{"compound": "Cl-doped bcc Mo Σ75 (3 -4 0)/(2 -11 10) 52.2° asymmetric GB", "system": "lowest arrangement found, 1.34 solute atoms per nm²", "method": "PBEsol + Landauer transport", "remark": "the same calculation in r2SCAN missed its lab check on pure metals' clean boundaries; the solute changed the boundary's structure; a lower structure may exist", "Δγ_GB (specific resistance change from the clean GB) [fΩ m²]": 0.044, "specific resistance [fΩ m²]": 0.950, "average electron reflection coefficient, incident from the (3 -4 0) grain [%]": 53.9, "average electron reflection coefficient, incident from the (2 -11 10) grain [%]": 53.2, "Landauer conductance divided by cross-sectional area [×10¹⁵ S/m²]": 0.5643}
{"compound": "S at the Σ5 (210)[001] symmetric tilt grain boundary of Cu (fcc)", "system": "solute in place of Cu, solute density per area 7.0 nm⁻²", "method": "LAK + Landauer transport", "remark": "the same calculation in r2SCAN missed its lab check on pure metals' clean boundaries; the solute changed the boundary's structure", "Δγ_GB (specific resistance change from the clean GB) [fΩ m²]": 0.831, "specific resistance [fΩ m²]": 0.977, "average reflection probability R [%]": 53.0, "Landauer conductance divided by cross-sectional area [×10¹⁵ S/m²]": 0.5424}
{"compound": "F at the (3 -4 0)/(2 -11 10) Σ75 asymmetric GB (52.2°) of fcc Rh", "system": "lowest arrangement found, 3.69 solute atoms per nm²", "method": "LAK + Landauer transport", "remark": "the same calculation in r2SCAN missed its lab check on pure metals' clean boundaries; the solute changed the boundary's structure", "Δγ_GB (specific resistance change from the clean GB) [fΩ m²]": 0.144, "specific resistance [fΩ m²]": 0.546, "average electron reflection coefficient, incident from the (3 -4 0) grain [%]": 56.3, "average electron reflection coefficient, incident from the (2 -11 10) grain [%]": 55.9, "Landauer conductance divided by cross-sectional area [×10¹⁵ S/m²]": 1.028}